Calculated properties

La2NiSnO6 (space group P21/c) / r2SCAN+U / average QTAIM charge of La: 2.16 e / average QTAIM charge of Ni: 1.34 e / average QTAIM charge of Sn: 2.51 e / average QTAIM charge of O: -1.36 e
MoZnGa₂ (space group I4/mmm) / r2SCAN / average QTAIM charge of Mo: 0.14 e / average QTAIM charge of Zn: -0.02 e / average QTAIM charge of Ga: -0.06 e